Computed values

According to r²SCAN, the (012) surface of Bi2WO6 (space group P212121) has a surface formation energy of 0.44 J/m².
At the r²SCAN+rVV10 level, the (331) ZrNiGe half-Heusler surface (spin-restricted) (remark: may be polar) shows a surface formation energy of 2.54 J/m².
At the r²SCAN level, the (230) ScHf2Ge3 surface (space group Pnma) shows a surface formation energy of 1.14 J/m².
According to r²SCAN, the (110) surface of Sr4Ti3GeO12 (space group P4/mmm) has a surface formation energy of 1.61 J/m².